Crystal	Symmetry	System	Functional	Result
delafossite CuInO<sub>2</sub>	-	-0.5% axial strain in the [0001] direction	GGA-PBEsol	E<sub>strain</sub> 0.304 meV per atom; stress along the uniaxial loading direction (positive for tension) -1.249 GPa
cubic CdS	F-43m	ε<sub>biax</sub> = +1% in the (110) plane, all other strains zero	r²SCAN	E<sub>strain</sub> 1.686 meV per atom; avg. in-plane stress (+ = tension) 1.322 GPa
HfRuI<sub>6</sub>	P-31m	under biaxial strain of +0.75% in the (0001) plane	PET-MAD-S 1.6+D3(BJ) (machine-learned potential)	E<sub>strain</sub> 0.392 meV per atom; avg. in-plane stress (+ = tension) 0.229 GPa
CdI2-type SiS2	P-3m1	+1.2% shear strain between [11-20] and [0001]	LDA	E<sub>strain</sub> 0.106 meV per atom; stress in shear 0.138 GPa
ScCu2GaO4	P-3m1	+2.25% biaxial strain in the (0001) plane	GGA-PBEsol	E<sub>strain</sub> 8.095 meV per atom; avg. in-plane stress (+ = tension) 5.016 GPa
GaInAsSb	P3m1	under biaxial strain of -0.75% in the (11-20) plane	r²SCAN	E<sub>strain</sub> 0.997 meV per atom; avg. in-plane stress (+ = tension) -0.806 GPa
Ba2Cu3AgO4	C2/m	+2% uniaxial strain along [010], other dimensions held	r2SCAN+rVV10	E<sub>strain</sub> 2.260 meV per atom; stress along the uniaxial loading direction (positive for tension) 2.124 GPa
wurtzite ZnS	P63mc	+2.4% uniaxial strain along [11-20]	Stillinger-Weber (force field)	E<sub>strain</sub> 2.129 meV per atom; stress along the uniaxial loading direction (positive for tension) 1.482 GPa